[MS-PBEl] Ni2CoTa (100) in I-4m2, No. 119, 3.6 Å thick film: density of states within about 0.2 eV of the Fermi energy = 1.280 states/eV per atom
[TASK] Ga2AlLi3O6 in C2/m, No. 12, Ni substitutional on Li (site 2 of 2), 1 in every 12 substituted: net spin magnetic moment per cell = 0.999 μB, highest spin moment of any atom = 0.957 μB
[DFT-PBEsol] Ti5Te4 (101) in I4/m, No. 87, 6.9 Å thick film: density of states within about 0.2 eV of the Fermi energy = 1.125 states/eV per atom
[DFT-HSE06] Sn3Si4Ge7 in Imm2, No. 44, Al substitutional on Si (site 4 of 4), 1 in every 8 substituted: substitution energy E_sub = 0.2 eV
[DFT-PBEsol] Ni2CoFe2Mn in P4mm, No. 99: C13 = 177.9 GPa, C33 = 370.0 GPa, C44 = 165.5 GPa, highest spin moment of any atom = 2.448 μB, isotropic Poisson ratio (VRH) = 0.271, longitudinal wave speed c_L in a polycrystal = 6.640 km/s
[BEEF-vdW] AgScTe2 (101) in P-42_1m, No. 113, 15.1 Å thick film: electron affinity = 4.5 eV
[DFT-r2SCAN] Zn2Rh5Ti (100) in I4/mmm, No. 139, 5.9 Å thick film: mean NN distance = 2.568 Å, vertical distance between the film's topmost and bottommost nuclei = 4.308 Å, minimum atomic pair distance r_min = 2.528 Å
[PBEsol+DMFT] In4Ni2MgCa in Amm2, No. 38, Zr substitutional on Ca, 1 in every 4 substituted: maximum long-time d-shell magnetic moment in the paramagnetic phase = 0.042 μB, maximum instantaneous local moment of a d shell = 0.964 μB
[DFT-r2SCAN] Ir2LaB2C (100) in I4/mmm, No. 139, 3.8 Å thick film (remark: doubtful): density of states within about 0.2 eV of the Fermi energy = 0.618 states/eV per atom
[GAM] TaSe2 in P-6m2, No. 187 (remark: doubtful: it includes the strain energy of another functional's geometry): ΔH_f = -0.3 eV/atom
[r2SCAN+D3(BJ)-ATM] cubic Laves phase Al2Yb (remark: doubtful: the average over energy may be far from the value at the Fermi level itself, and can even change the other way): density of states within about 0.4 eV of the Fermi energy = 3.206 states/eV per atom
[DFT-r2SCAN] CuHf6As2 in P31m, No. 157, neutral As vacancy defect, 27-atom supercell: density of states within about 0.4 eV of the Fermi energy = 0.738 states/eV per atom
[r2SCAN+rVV10] juangodoyite CuNa2C2O6: highest spin moment of any atom = 0.668 μB
[OFR2] Zn3Zr3N in Fd-3m, No. 227, Ta substitutional on Zr, 1 in every 12 substituted (remark: doubtful: it includes the strain energy of another functional's geometry): substitution energy E_sub = 0.8 eV
[mBEEF] Zn4CdS2Se3 (11-20) in R3m, No. 160, 6.0 Å thick film (remark: doubtful: it includes the strain energy of another functional's geometry): γ_surf = 0.4 J m-2
[DFT-HSE06] NbZr2LaO8 in C2, No. 5, neutral O vacancy defect (3-fold site), 24-atom supercell: calculated widest band gap in the vicinity of the Fermi level = 3.105 eV, calculated energy gap between occupied and unoccupied states = 0.984 eV